formula	case	functional	remark	energy of the activated complex relative to the reactant in the gas phase [eV]
reaction Al(CH3)2Cl* → Al(CH3)2* + Cl* on Al-terminated θ-CuAl2(001) precovered with 3.8 (Cp) per nm²	1.83 nm² cell	RPBE//rev-vdW-DF2	the barrier may be far too high, as the path may not begin at the reactant's lowest pose; the surface itself rearranges; the layer rearranges into a higher form than its reference, and a lower one may exist; the search may have missed a lower arrangement of the layer; any barrier to entering the layer is left out; only an estimate, as no saddle converged	1.01